Computed values

Q: What does LDA give for HfO4Sn (Cmmm, No. 65) (5 GPa)?
A: The volume is 11.7 Å³ per atom.